First-principles data

According to DFT-r2SCAN, Ag24NiP23S24 in Cm, #8 has a D_calc of 4.60 g/cc, an E_hull (compound itself excluded from the hull) of 61 meV per atom, a cohesive energy of the solid of 3.24 eV atom⁻¹ and a total density of states (TDOS) at E_F of 0.00 per eV per atom.

At the r2SCAN+rVV10 level, CsMgScTe3 in Cmcm, #63 shows a D_calc of 4.63 g/cc, an E_hull (compound itself excluded from the hull) of 18 meV per atom and a cohesive energy of the solid of 3.73 eV atom⁻¹.

According to PBE0, Zr7Nb(P2O7)8 in P-1, #2 has a D_calc of 2.93 g/cc and an E_hull (compound itself excluded from the hull) of 9 meV per atom.

According to DFT-r2SCAN, Bi2ZnB2O7 in Pba2, #32 has a D_calc of 7.01 g/cc, an E_hull (compound itself excluded from the hull) of -6 meV per atom and a cohesive energy of the solid of 5.13 eV atom⁻¹. In the lab, it shows a density of 7.036 g/cm³ (orthorhombic, single crystal).

According to DFT-r2SCAN, Co5Si2B in I4/mcm, #140 has a D_calc of 7.56 g/cc, an E_hull (compound itself excluded from the hull) of 27 meV per atom, a cohesive energy of the solid of 5.19 eV atom⁻¹ and a total density of states (TDOS) at E_F of 0.46 per eV per atom.

According to r2SCAN+U, Cu2HgO4 in I41/a, #88 has a D_calc of 8.38 g/cc and an E_hull (compound itself excluded from the hull) of 63 meV per atom.

At the r2SCAN+rVV10 level, Ga4Bi3As in I-42m, #121 shows a D_calc of 7.02 g/cc, a cohesive energy of the solid of 2.93 eV atom⁻¹ and a total density of states (TDOS) at E_F of 0.01 per eV per atom.

According to DFT-r2SCAN, V3Cu2 in I4/mmm, #139 has a D_calc of 7.28 g/cc, an E_hull (compound itself excluded from the hull) of -1 meV per atom, a cohesive energy of the solid of 4.36 eV atom⁻¹ and a total density of states (TDOS) at E_F of 0.62 per eV per atom.

At the DFT-PBEsol level, SrPd in Cmcm, #63 shows a D_calc of 6.17 g/cc, an E_hull (compound itself excluded from the hull) of 2 meV per atom and a total density of states (TDOS) at E_F of 0.26 per eV per atom.

At the DFT-r2SCAN level, HoGa2 in P6/mmm, #191 shows a D_calc of 8.27 g/cc, an E_hull (compound itself excluded from the hull) of -69 meV per atom and a total density of states (TDOS) at E_F of 0.35 per eV per atom.

At the DFT-r2SCAN level, HfNb4Sb4 in I4/m shows a D_calc of 8.76 g/cc, an E_hull (compound itself excluded from the hull) of 52 meV per atom, a cohesive energy of the solid of 5.07 eV atom⁻¹ and a total density of states (TDOS) at E_F of 0.43 per eV per atom.

At the DFT-r2SCAN level, TiIrZn2 in Fm-3m, #225 shows a D_calc of 11.04 g/cc, an E_hull (compound itself excluded from the hull) of 120 meV per atom, a cohesive energy of the solid of 4.11 eV atom⁻¹ and a total density of states (TDOS) at E_F of 0.38 per eV per atom.

According to DFT-r2SCAN, Zr2NbC3 in Pnma, #62 has a D_calc of 6.95 g/cc, an E_hull (compound itself excluded from the hull) of 14 meV per atom, a cohesive energy of the solid of 7.65 eV atom⁻¹ and a total density of states (TDOS) at E_F of 0.25 per eV per atom.

According to DFT-r2SCAN, Sc2ZrN3 in P-3m1, #164 has a D_calc of 5.33 g/cc, an E_hull (compound itself excluded from the hull) of 11 meV per atom, a cohesive energy of the solid of 6.82 eV atom⁻¹ and a total density of states (TDOS) at E_F of 0.16 per eV per atom.

At the DFT-r2SCAN level, BaSrLuBiO6 in Pc shows a D_calc of 7.79 g/cc, an E_hull (compound itself excluded from the hull) of 12 meV per atom and a cohesive energy of the solid of 5.41 eV atom⁻¹.

According to r2SCAN+rVV10, SbAsSe3 in Pnma, #62 has a D_calc of 5.58 g/cc, an E_hull (compound itself excluded from the hull) of 14 meV per atom and a cohesive energy of the solid of 2.99 eV atom⁻¹.